First-principles data

Task: estimate the DFT (LDA) result for a sheet of Mo2SeS3 (Cm) (2 layers) (remark: doubtful).
Answer: ionization potential 5.04 eV

Task: estimate the DFT (LDA) result for the (11-20) surface of wurtzite InSb (P63mc) (7.0 Å film).
Answer: ionization potential 5.01 eV
As measured, InSb (F-43m) has an ionisation energy of 4.8 eV (photoemission threshold).

Task: estimate the rev-vdW-DF2 result for the (11-20) surface plane of LaYO3 (lanthanum yttrium oxide) (P3m1, No. 156) (d_slab = 5.7 Å).
Answer: ionization potential 3.99 eV

Task: estimate the HSE03 result for an atomically thin sheet of Hf3S4Se2 (remark: doubtful).
Answer: ionization potential 6.33 eV

Task: estimate the DFT (LDA) result for β-silicon nitride (0001) (P63/m, No. 176) (d_slab = 4.4 Å).
Answer: ionization potential 6.25 eV

Q: What does rev-vdW-DF2 give for an atomically thin sheet of HfZr2S6 (C2/m, No. 12) (2-layer slab)?
A: The ionization potential is 6.65 eV.

Task: estimate the DFT-HSE06 result for NiNbO4 (001) (P2/c, No. 13) (d_slab = 9.9 Å) (remark: doubtful: this k-mesh is coarse for a metal).
Answer: ionization potential 8.57 eV

Q: What does r2SCAN+D3(BJ) give for an atomically thin sheet of Sb2S3 (antimony trisulfide) (R-3m, No. 166) (layer count 1)?
A: The ionization potential is 5.95 eV.

Task: estimate the PBE+D3 result for the (100) surface of Al3PAs2 (I-4m2) (7.9 Å film).
Answer: ionization potential 5.44 eV

Q: What does DFT-PBE give for the (110) surface of MgV2O6 (C2/m) (9.8 Å film)?
A: The ionization potential is 7.41 eV.

Task: estimate the DFT-PBEsol result for PbSnTe2 (110) (P4/mmm, No. 123) (d_slab = 9.5 Å).
Answer: ionization potential 4.09 eV

Q: What does DFT-HSE06 give for Mg4S2SeTe (11-20) (P3m1, No. 156) (d_slab = 10.5 Å)?
A: The ionization potential is 6.13 eV.